r2SCAN meta-GGA predicts that a substitutional In impurity at the Ge site (In_Ge) (site 2 of 3) in ordered Sn0.25Ge0.75 [P-3m1] (1 of 24 replaced) (remark: doubtful) has a net magnetic moment of the simulation cell (spin only) of 0.222 μ_B and a largest local magnetic moment (spin contribution) of 0.014 μ_B. DFT (PBE) predicts that Si substituting for Sb (next to 2 Se and 4 Te) in a sheet of Sb4SeTe5 (1 in 8) (remark: doubtful: the moment doesn't fit the electron count, so bands are partly filled on this k-mesh) has a net magnetic moment of the simulation cell (spin only) of 0.694 μ_B and a largest local magnetic moment (spin contribution) of 0.083 μ_B. r2SCAN meta-GGA predicts that Sb substituting for Te (next to 3 Hg and 1 Mg) in MgHgSeTe [R3m] (1 in 8) (remark: doubtful: the moment doesn't fit the electron count, so bands are partly filled on this k-mesh) has a net magnetic moment of the simulation cell (spin only) of 0.557 μ_B and a largest local magnetic moment (spin contribution) of 0.100 μ_B. DFT (PBE) predicts that a neutral vacant Sb site (Va_Sb) (3-fold site) in GeSb4Te4 [P-3m1] (supercell of 36 atoms) (remark: doubtful: the moment doesn't fit the electron count, so bands are partly filled on this k-mesh) has a net magnetic moment of the simulation cell (spin only) of 1.225 μ_B and a largest local magnetic moment (spin contribution) of 0.110 μ_B. DFT (PBE) predicts that a substitutional S impurity at the P site (S_P) in zinc-blende AlP (1 of 16 replaced) (remark: doubtful) has a net magnetic moment of the simulation cell (spin only) of 0.097 μ_B and a largest local magnetic moment (spin contribution) of 0.001 μ_B. DFT (PBE) predicts that a neutral vacant N site (Va_N) (site 1 of 2) in beta-Si3N4 (supercell of 28 atoms) has a net magnetic moment of the simulation cell (spin only) of 1 μ_B and a largest local magnetic moment (spin contribution) of 0.204 μ_B. DFT (PBE) predicts that a substitutional Pb impurity at the Al site (Pb_Al) in α-AlCaF5 (1 of 4 replaced) has a net magnetic moment of the simulation cell (spin only) of 1 μ_B and a largest local magnetic moment (spin contribution) of 0.166 μ_B. vdW-DF2 gives a substitutional Ga impurity at the Zn site (Ga_Zn) (site 1 of 2) in ordered Mg0.5Zn0.5Te [R3m] (1 of 8 replaced) (remark: doubtful: the moment doesn't fit the electron count, so bands are partly filled on this k-mesh) a net magnetic moment of the simulation cell (spin only) of 0.532 μ_B and a largest local magnetic moment (spin contribution) of 0.133 μ_B. r2SCAN meta-GGA gives neutral interstitial I (I_i) in thallium iodide TlI [I4/mmm] (32-atom simulation cell, +1% equibiaxial strain parallel to (001)) (remark: doubtful) a net magnetic moment of the simulation cell (spin only) of 0.500 μ_B and a largest local magnetic moment (spin contribution) of 0.133 μ_B. DFT (PBEsol) predicts that a substitutional Fe impurity at the Zn site (Fe_Zn) (site 2 of 4) in ordered Mg0.5Zn0.5O [Cm] (with 12.5% iron) (remark: doubtful: the moment doesn't fit the electron count, so bands are partly filled on this k-mesh) has a net magnetic moment of the simulation cell (spin only) of 4.26 μ_B and a largest local magnetic moment (spin contribution) of 3.497 μ_B. DFT (PBEsol) gives a substitutional Ba impurity at the La site (Ba_La) in AlScYLaO6 [R3] (1 of 4 replaced) (remark: doubtful: the moment doesn't fit the electron count, so bands are partly filled on this k-mesh) a net magnetic moment of the simulation cell (spin only) of 0.865 μ_B and a largest local magnetic moment (spin contribution) of 0.085 μ_B. r2SCAN+rVV10 predicts that neutral interstitial H (H_i) in double perovskite WMgBa2O6 (supercell of 30 atoms) (remark: doubtful: the moment doesn't fit the electron count, so bands are partly filled on this k-mesh) has a net magnetic moment of the simulation cell (spin only) of 0.842 μ_B and a largest local magnetic moment (spin contribution) of 0.520 μ_B.